DFT results

| formula | space group | theory | remark | formation energy [eV per atom] |
|---|---|---|---|---|
| CoFe | P-6m2, no. 187 | SevenNet-0 (machine-learned potential) | - | -0.09 |
| Ca2InVO6 | P4/mmm | DFT-r2SCAN | - | -2.52 |
| HfZrTaN<sub>3</sub> | P2<sub>1</sub>/m, no. 11 | revPBE | - | -1.49 |
| AgPdNi<sub>2</sub>Si<sub>4</sub> | Pm, no. 6 | SevenNet-0 (machine-learned potential) | doubtful: it relaxed to a cell whose proportions differ from the given one's by over 8% | -0.25 |
| ZrGe<sub>2</sub>N<sub>4</sub> | R3m, no. 160 | PET-MAD-S 1.6 (machine-learned potential) | - | -0.48 |
| PbTi<sub>2</sub>SnS<sub>6</sub> | P4/mmm, no. 123 | SevenNet-l3i5 (machine-learned potential) | - | -0.75 |
| B<sub>6</sub>AsSb<sub>5</sub> | P3m1, no. 156 | PET-OMat-S (machine-learned potential) | - | 0.35 |
| In2GaAlAs4 | Cm | PET-OMat-S (machine-learned potential) | - | -0.31 |
| Ta<sub>2</sub>B | I4/mcm, no. 140 | DFT-PBEsol | - | -0.56 |
| Co<sub>2</sub>Pd<sub>11</sub>Al<sub>5</sub> | C2/m, no. 12 | DFT-PBE | - | -0.58 |
| YPbPSe | P4/mmm, no. 123 | MACE-MPA-0 (machine-learned potential) | - | -0.96 |
| CuZnFeF<sub>6</sub> | P4<sub>2</sub>nm, no. 102 | PBE+U | - | -2.33 |
| ordered Ge<sub>0.75</sub>Si<sub>0.25</sub> | R3m, no. 160 | DFT-PBEsol | doubtful: it includes the strain energy of another functional's geometry | 0.01 |
| SrAl<sub>2</sub>TiO<sub>6</sub> | I-42m, no. 121 | DFT-PBE | doubtful: it includes the strain energy of another functional's geometry | -2.80 |
| RuPt<sub>2</sub>NiSi<sub>4</sub> | Pm, no. 6 | DFT-r2SCAN | doubtful: it includes the strain energy of another functional's geometry | -0.63 |
| Ni<sub>3</sub>AuSn<sub>2</sub> | P-3m1, no. 164 | DFT-PBE | - | -0.13 |